DFT results

Crystal; Symmetry; Case; Method; Volume [Å³/atom]
In3Ga2AlN6; No. 8; [001] axis strained uniaxially by -1%; SevenNet-0 (machine-learned potential); 14